BiInSb2Te6 (Cm), sheet, number of layers: 1 | LDA (remark: doubtful: it includes the strain energy of another functional's geometry) | E_form: -0.11 eV atom⁻¹
YScIn4Al2N8 (Fmm2) | SevenNet-0 (machine-learned potential) | E_form: -0.53 eV atom⁻¹